Within r²SCAN+rVV10, Cd2GeTe4 (I-42m) is found to have a calculated minimum direct band gap of 1.37 eV.
Within HSE, the yttrium bismuth aluminum oxide YBiAl2O6 (R3) is found to have a calculated band gap of 4.28 eV.
LiVN2 (I-42d) was studied in evGW0 from r²SCAN, where its lowest direct quasiparticle bandgap at the evGW₀ level equals 2.80 eV.
Within r²SCAN+rVV10, the sodium tantalum arsenide Na7TaAs4 (P-43m) is found to have a static dielectric constant κ of 16.5.
CuBeAl intermetallic (Imma) was studied in r²SCAN, where its formation energy from the elements equals -0.15 eV atom⁻¹.
Experiment gives BiSe (P-3m1) a formation enthalpy of -44 kJ/mol, or -0.228 eV/atom (298.15 K, solution calorimetry). bismuth monoselenide (P4/nmm) was studied in r²SCAN+rVV10, where its formation energy from the elements equals -0.15 eV atom⁻¹.
half-Heusler VFeSb was studied in r²SCAN, where its incompressibility equals 66 GPa.
Within r²SCAN, W4B4C3 (P6_3/mmc) is found to have a crystallographic density Dx of 13.05 g/cm^3, an E_hull (compound itself excluded from the hull) of 75 meV atom⁻¹, a crystal binding energy relative to isolated atoms of 7.43 eV atom⁻¹ and a density of states at the Fermi level of 0.09 per eV per atom.
When Ga2S3 (α, monoclinic, Cc) is measured, the optical gap is 3.44 eV. digallium trisulfide (Imm2) was studied in HSE, where its calculated minimum direct band gap equals 2.75 eV.
CsAg2AuS2 (C2/m) was studied in r²SCAN+rVV10, where its crystallographic density Dx equals 5.97 g/cm^3, its E_hull (compound itself excluded from the hull) equals 5 meV atom⁻¹ and its crystal binding energy relative to isolated atoms equals 3.36 eV atom⁻¹.
the barium zinc molybdenum oxide Ba3ZnMoO7 (Cmcm) was studied in HSE, where its calculated minimum direct band gap equals 3.19 eV.
Within GGA-PBEsol, Li9Y intermetallic (R-3m) is found to have a formation energy from the elements of 0.05 eV atom⁻¹.
the cesium uranium oxide Cs4UO5 (I4/m) (temperature: 300) was studied in Boltzmann equation in PET-OMat, on a structure that the potential relaxed and DFT didn't, where its coherence fraction κC/κL at 300 K (MLIP, BTE) equals 9 %, its 4ph share of the total scattering rate of heat-carrying phonons at 300 K (phonon BTE with an ML potential) equals 27 % and its Λ50 at 300 K (phonon BTE, MLIP) equals 5.5 nm.
In the lab, V2O5 (Pmmn) shows a static permittivity of 14. V2O5 (P4/n) was studied in r²SCAN+rVV10, where its static dielectric constant κ equals 30.9.
Within r²SCAN, the indium tungsten nitride In2WN4 (Fd-3m) is found to have a formation energy from the elements of -0.17 eV atom⁻¹.
Within GGA-PBEsol, ScVGeH (I4/mmm) is found to have an intrinsic (phonon-limited) resistivity along the easy transport direction at 300 K of 17.45 μΩ cm, a resistivity anisotropy ρ_max/ρ_min of 3.02, an electron-phonon resistivity at 77 K in the Ziman approximation of 2.29 μΩ cm, a phonon-limited temperature coefficient of resistivity α (300 K) of 0.40 % per K, an electron momentum relaxation time at 300 K (Drude model) of 15.1 fs and a Drude plasma frequency ωp from PBEsol of 3.80 eV.
Within r²SCAN, K2PtC6Sb2 (P-3m1) is found to have a crystallographic density Dx of 4.79 g/cm^3, an E_hull (compound itself excluded from the hull) of 19 meV atom⁻¹, a crystal binding energy relative to isolated atoms of 5.54 eV atom⁻¹ and a density of states at the Fermi level of 0.32 per eV per atom.
Within PBE, for the best-conducting or the mean polarisation, YSiI (P-3m1) (wavelength: 633, thickness: 10) is found to have a lowest plasmon energy (best-conducting or mean polarization) of 15.22 eV.
Within PBEsol, at 300 K with vibrations, Sr2La2Sb3 (I213) is found to have a vibrationally corrected PBEsol equilibrium volume at 300 K of 33.18 Å3/atom.
the lithium copper tantalum oxide LiCuTa2O6 (R3) was studied in HSE, where its calculated band gap equals 2.74 eV.
Within r²SCAN, the technetium platinum boride Tc3Pt4B5 (P-6m2) is found to have a calculated band gap of 0.00 eV.
the titanium tin oxide TiSnO3 (R3m) was studied in r²SCAN+rVV10, where its formation energy from the elements equals -2.52 eV atom⁻¹.
Within r²SCAN, the yttrium zirconium sulfide YZr3S6 (C2/m) is found to have a net magnetic moment μ of 0.00 μB per atom.
Within vdW-DF-cx, SmSI (R-3m) (remark: 4f moments left out) is found to have a net magnetic moment μ of 0.00 μB per atom.
Nb2Pd intermetallic (Fmmm) (wavelength: 633, thickness: 10) was studied in GGA-PBEsol, where its chroma C* equals 5, its flat-surface solar absorptance equals 33 %, its luminous transmittance in daylight (10 nm film) equals 15 %, its width of the photon-energy range with indefinite permittivity equals 0.00 eV, its reflectance difference between polarizations at 633 nm equals 6 points and its average C_abs/V of a small sphere in water (λ = 400–700 nm) equals 11.6 μm² per μm³.
BeHCl (I-4m2) was studied in LDA, where its TDDFT absorption depth at 30.4 nm equals 287.6 nm, its TDDFT absorption depth at 58.4 nm equals 13.8 nm, its 30.4 nm reflectivity calculated with time-dependent DFT equals 0.26 %, its 58.4 nm reflectivity calculated with time-dependent DFT equals 7.2 % and its ratio of the absorption depth at 30.4 nm to that at 58.4 nm equals 20.9.
IrSCl (Pmmn) was studied in r²SCAN+rVV10, where its volume per atom equals 19.8 Å3/atom.
NbBeSi (P-6m2) was studied in isotropic Eliashberg theory in PBEsol, where its Tc (isotropic Migdal–Eliashberg) equals 0.4 K.
Within HSE, Hg5Sn2F12 (P-1) is found to have a calculated band gap of 2.49 eV.
the sodium rhodium antimonide Na2RhSb (F-43m) was studied in r²SCAN, where its transparency bandwidth above the lowest plasmon energy equals 0.00 eV, its width of the photon-energy range with indefinite permittivity equals 0.00 eV, its chroma C* equals 55, its CIELAB L* equals 76, its a* (redness/greenness) equals 7 and its CIELAB yellow-blue coordinate b* equals 55.
the cesium manganese phosphide CsMnP (P4/nmm) was studied in r²SCAN+rVV10, where its electron density-of-states effective mass equals 0.71 m_0, its electron effective mass in the lightest direction equals 0.55 m_0, its heaviest principal electron mass equals 1.09 m_0, its energy of the next band above the CBM at the same k-point, relative to the CBM equals 0.05 eV, its valence-band DOS effective mass equals 2.89 m_0 and its minimum eigenvalue of the hole effective-mass tensor equals 0.58 m_0.
Within HSE, NaSeH (R3m) is found to have a calculated minimum direct band gap of 3.62 eV.